Computed values

Compound & System & Functional & Remark & Result \\
\hline
OH-terminated m-ZrO$_2$(-111) (4.5 bridging OH nm⁻²) & surface O atom (bonded to 2 H and Zr; donating 2 H bonds to O; 0.6 Å above the adsorbate-free surface's top heavy atom) beside reacted HCOOH (split into CHO2 (on Zr) and H (on O)), θ = 0.75 nm⁻² & PBEsol ΔSCF on r²SCAN+rVV10 geometries & its lab check passed, but had no case like this; other products may be lower & E$_B$(O 1s) (adsorbate-free surface E$_{vac}$ = 0, calibrated to one experimental line) 537.85 eV; O 1s BE shift from the substrate signal 3.02 eV \\
GaMe3 adsorbed on Ru(0001), with a quarter layer of O in hcp hollows (2×2) & undissociated, 0.99 molecules/nm² & r²SCAN+rVV10 & not checked against measurements; at best metastable, as a reacted form is lower in r2SCAN+rVV10 & adsorption energy (negative if bound) -1.27 eV \\
clean silicon (001) 2×1 surface with SB steps of the rebonded type & reaction AsH3(g) → AsH2* + H* (dissociative adsorption) at the two atoms of the upper terrace's last dimer (bare Si and bare Si), A = 4.73 nm² per surface cell & r²SCAN+rVV10 & this method missed its lab check on barriers; the steps were kept buckled, though a level form with spins is lower in some methods & barrier height referenced to the adsorbed state 0.53 eV; relative energy of the transition state (zero = separated reactants) -0.24 eV; E$_a$,rev 2.13 eV \\
C$_6$H$_6$ on Al-terminated γ-TiAl(110) & - & optB88-vdW//rev-vdW-DF2 & the same calculation in rev-vdW-DF2 missed its lab check on binding energies & adsorption Gibbs free energy ΔG$_{ads}$(T, p) at T = 200 °C and p = 10 Pa, harmonic approximation 0.53 eV; adsorption Gibbs free energy ΔG$_{ads}$(T, p) at T = 300 °C and p = 10 Pa, harmonic approximation 0.75 eV; adsorption Gibbs free energy ΔG$_{ads}$(T, p) at T = 400 °C and p = 10 Pa, harmonic approximation 0.96 eV \\
an isolated pair of neutral He and N atoms & lowest electronic state found, relative to the separate atoms & scalar-relativistic r²SCAN & not checked against measurements & energy relative to the separated atoms at R = 0.6 Å 21.63 eV; energy relative to the separated atoms at R = 0.7 Å 12.23 eV; energy relative to the separated atoms at R = 0.8 Å 7.716 eV; energy relative to the separated atoms at R = 0.9 Å 5.535 eV; energy relative to the separated atoms at R = 1 Å 4.456 eV; energy relative to the separated atoms at R = 1.1 Å 3.898 eV \\
reaction Mo(CO)2(N2)(g) + e⁻ → Mo(CO)(N2)⁻(g) + CO(g) & - & ωB97M-V//ωB97X-D3(BJ) & not checked against measurements; the double hybrid and the other functionals disagree; a ground state's spin is unsure; spin-contaminated & thermodynamic energy threshold E$_{thr}$ at 0 K 1.28 eV \\
free-standing (-111) slab of monoclinic (P21/c) ZrO$_2$ with 6 cation layers & bare, doped with 1 Al for Zr and 1 interstitial H per 44 Å² cell, dopants in the outermost cation layer & PBEsol on r²SCAN+rVV10 geometries & not checked against measurements & dissolution energy of aluminium from α-alumina and H$_2$O, with monoclinic ZrO$_2$ as by-product -0.071 eV per Al; doping-induced change in the vacuum level difference (dopant-side surface minus opposite surface) -0.22 eV \\
gaseous Zn(GeH3)Cl & name: chloro(germyl)zinc & binary-encounter-Bethe (BEB) theory on Hartree-Fock orbitals with an ωB97M-V threshold & not checked against measurements & ⟨σ$_{ion}$ v⟩ for Maxwellian electrons at kT_e = 2 eV 2.5e-16 m³/s; ⟨σ$_{ion}$ v⟩ for Maxwellian electrons at kT_e = 3 eV 2.3e-15 m³/s; ⟨σ$_{ion}$ v⟩ for Maxwellian electrons at kT_e = 5 eV 1.5e-14 m³/s; ⟨σ$_{ion}$ v⟩ for Maxwellian electrons at kT_e = 10 eV 7.8e-14 m³/s \\
the aqueous cleavage of the Si-O bond of Si(OSiH3)3-OH (a cluster model of SiO2) by F⁻ & 3 further explicit waters, etchant at 1 mol/L, associative path & ωB97M-V/C-PCM//B3LYP-D4 & this method missed its lab check & G(reactant complex) − G(separated reactants) at 25 °C 20.9 kJ mol⁻¹; ΔG of TS1 for Si-F bond formation at 25 °C with respect to the separate reactants 40.2 kJ mol⁻¹; Gibbs free energy of the intermediate (adduct) relative to the separated reactants at 25 °C 22.6 kJ mol⁻¹; free energy of the second transition state (Si–O bond breaking and hydrogen transfer) with respect to the isolated reactants at 25 °C 93.7 kJ mol⁻¹; Gibbs free energy change from the separated reactants to the product complex at 25 °C 20.2 kJ mol⁻¹ \\
gas-phase dissociative ionization e⁻ + TiCl(NMe2)2 → TiCl(NMe2)⁺ + NMe2 + 2 e⁻ & - & ωB97M-V//ωB97X-D3(BJ) & not checked against measurements & thermodynamic energy threshold E$_{thr}$ at 0 K 10.15 eV \\
gas-phase dissociative electron attachment e⁻ + GeF(dmamp) → GeF⁻ + dmamp & dmamp: 1-dimethylamino-2-methyl-2-propoxo & PBE0-D3(BJ)//ωB97X-D3(BJ) & not checked against measurements & thermodynamic energy threshold E$_{thr}$ at 0 K 3.47 eV \\
a-Al$_2$O$_3$ with a surface OH coverage of 7.2 per nm² & MoCl5 adsorbed on a full inhibitor layer of hexafluoroacetylacetone (enol) (bound by Hhfac + OH* → C5HO2F6* + H2O; 2.7 per nm²), less one molecule per cell,, A = 1.11 nm² per cell & optB88-vdW//r²SCAN+rVV10 & not checked against measurements; one patch of a glass that a learned potential made; the slab has a lower form & energy change on adsorption of the intact molecule (negative if bound) -0.96 eV \\